DFT results

LaNiSb2 [P4/nmm] / r2SCAN meta-GGA / ΔHf: -0.85 eV atom⁻¹
Sc2CCl2 [R-3m, rhombohedral] / r2SCAN meta-GGA / ΔHf: -1.82 eV atom⁻¹
Mn2Ga2Se5 [P-3m1] / r²SCAN+rVV10 / total magnetic moment per atom: 0.00 μB/atom
CdNbBr6 (cadmium niobium bromide) [P312, trigonal] / r²SCAN+rVV10 / mass density: 4.72 g/cm³ / cohesion energy: 3.12 eV atom⁻¹
Ag3CuF6 (silver copper fluoride) [P4/mnc, tetragonal] / r2SCAN meta-GGA / total magnetic moment per atom: 0.00 μB/atom
SiB4CO6 [F-43m, cubic] / r2SCAN meta-GGA / ΔHf: -2.14 eV atom⁻¹
NaMnCr2O6 (sodium manganese chromium oxide) [C2/c, monoclinic] / DFT (PBE) / V/N: 12.2 Å^3/atom
Ca2FeGaO5 (calcium iron gallium oxide) [Ima2, orthorhombic] / r²SCAN+U / ΔHf: -2.60 eV atom⁻¹
Be4ReN5 (beryllium rhenium nitride) [I-4, tetragonal] / HSE06 hybrid DFT / calculated Eg (direct): 3.16 eV
VF4 (vanadium fluoride) [P21/c, monoclinic] / r2SCAN meta-GGA / total magnetic moment per atom: 0.00 μB/atom
NaUO2(BO3) [P63/mmc, hexagonal] / r2SCAN meta-GGA / mass density: 6.04 g/cm³ / formation energy with respect to competing phases: 72 meV per atom / cohesion energy: 6.20 eV atom⁻¹; vs measured: NaUO2(BO3) (orthorhombic, Pbcm): density = 5.5 g/cm³ (X-ray)
AgSrI [Pnma] / r2SCAN meta-GGA / total magnetic moment per atom: 0.00 μB/atom
Mo7O(P2O7)6 [Amm2] / r²SCAN+U / V/N: 13.7 Å^3/atom
KRuCu3As2 [R3m] / the learned potential PET-MAD, at its own relaxed structure and not DFT's / mean atomic volume of the MLFF-optimized structure: 18.14 Å^3/atom / MLIP formation energy (MLIP-relaxed structures): -0.137 eV atom⁻¹ / energy relative to competing phases from a machine-learning potential at its own optimized geometries: 158 meV per atom
U2POTe2 [I4/mmm, tetragonal] / r²SCAN+rVV10 / mass density: 9.65 g/cm³ / cohesion energy: 5.60 eV atom⁻¹
cubic Li3Bi / HSE06 hybrid DFT / calculated Eg (direct): 1.64 eV / mass density: 5.14 g/cm³ / formation energy with respect to competing phases: -74 meV per atom; vs measured: density = 5.03 g/cm³ (X-ray density)
Sn2SeS [Pmc21, orthorhombic] / DFT (PBE) / calculated energy band gap: 0.68 eV
Na5Fe2Cr3S10 [C2/m] / r2SCAN meta-GGA / mass density: 3.24 g/cm³ / formation energy with respect to competing phases: 32 meV per atom / cohesion energy: 3.83 eV atom⁻¹
MnTcO3 (manganese technetium oxide) [Pnma, orthorhombic] / r²SCAN+U / total magnetic moment per atom: 0.00 μB/atom
AlCr2WO8 (aluminum chromium tungsten oxide) [Imm2, orthorhombic] / PBE+U / V/N: 10.2 Å^3/atom
Lu2HgTe4 (lutetium mercury telluride) [Fd-3m, cubic] / r²SCAN+rVV10 / total magnetic moment per atom: 0.00 μB/atom
AgCl6 (silver chloride) [R-3, rhombohedral] / DFT (PBE) / V/N: 48.8 Å^3/atom
NaAuCl2 (sodium gold chloride) [C2/m, monoclinic] / r²SCAN+rVV10 / mass density: 4.87 g/cm³ / cohesion energy: 3.07 eV atom⁻¹
Co2CrAsO6 [R3, rhombohedral] / r²SCAN+U / calculated Eg (direct): 2.76 eV
LiAlTe2 (lithium aluminum telluride) [R3m, rhombohedral] / r²SCAN+D3 / ΔHf: -0.69 eV atom⁻¹
LiGaH4 (lithium gallium hydride) [Pmn21, orthorhombic] / r2SCAN meta-GGA / mass density: 2.11 g/cm³ / formation energy with respect to competing phases: 14 meV per atom / cohesion energy: 2.44 eV atom⁻¹
Na2GeBr4 [Cmmm, orthorhombic] / r²SCAN+rVV10 / mass density: 3.66 g/cm³ / formation energy with respect to competing phases: 8 meV per atom / cohesion energy: 3.01 eV atom⁻¹
Nowotny–Juza LiZnP / r2SCAN meta-GGA / mass density: 3.69 g/cm³ / formation energy with respect to competing phases: -132 meV per atom / cohesion energy: 2.80 eV atom⁻¹
Os2ZrSi (osmium zirconium silicide) [Fm-3m, cubic], NM calculation / r2SCAN meta-GGA / mass density: 13.79 g/cm³ / cohesion energy: 7.10 eV atom⁻¹
NaBF4 [I-42m, tetragonal] / an optimally tuned hybrid (PBE-based) / min. direct gap minus Eg (optimally tuned hybrid DFT): 0.54 eV / tuned short-range exact-exchange mixing parameter: 50.1 % / position variance ⟨r²⟩ − ⟨r⟩² of the tuning Wannier function: 1.15 Å²
BaLaNbVO6 [C2/m, monoclinic] / r2SCAN meta-GGA / lowest energy among non-FM spin configurations, referenced to FM: -91 meV per magnetic atom
Tl3VSe4 (thallium vanadium selenide) [I-43m, cubic] / r2SCAN meta-GGA / mass density: 6.79 g/cm³ / formation energy with respect to competing phases: -65 meV per atom / cohesion energy: 3.29 eV atom⁻¹